## α-cristobalite SiO$_2$(101) with 4.9 Q3 silanols (single Si-OH) per nm², reaction O-Co(C5H5)* + H2S → O-Co(SH)* + CpH (co-reactant's ligand exchange; following O-H* + CoCp2 → O-Co(C5H5)* + CpH; the grafted Co is bonded to one O and one OH of the surface), surface supercell of 1.63 nm²
ωB97M-V//r2SCAN+rVV10 results
remark: r2SCAN+rVV10 missed its lab check on barriers; a higher saddle may lie on the way; a spin crossing wasn't calculated; the reference surface isn't in its lowest form
activation barrier relative to the adsorbed state: 1.16 eV
reverse activation energy from the adsorbed products: 0.70 eV
max(E$_j$ − E$_i$) over all states i and later states j of the reaction path, including the desorbed state: 1.16 eV